First-principles data

Within r2SCAN+rVV10, a near-interface Al-O bond (regular, non-defective) in the Al2O3/InAs(001) stack with the In-terminated substrate (2.4 Å into the amorphous Al2O3 from interface 1, the upper cation-terminated (001) face of InAs against Al2O3, total charge 0, reaction: among the atoms of Al-O + H2, a step that breaks O-Al, O-Al, Al-O, Al-O, Al-O, Al-O and H-H and forms In-H, Al-O, Al-O, O-Al and O-H) (remark: one path at one site in one model; a more direct path may be much lower; HSE06 and r2SCAN have different tops; not checked against measurements) is found to have a transition-state energy relative to the isolated neutral site and gas-phase H2 of 1.36 eV.